K5Au3Hf4O12 in C2/m by r²SCAN -> shear modulus μ 43 GPa, Young's modulus (Y) 112 GPa
CsBaTaO₄ in P4/nmm, No. 129 by r2SCAN+rVV10 -> shear modulus μ 49 GPa, Young's modulus (Y) 123 GPa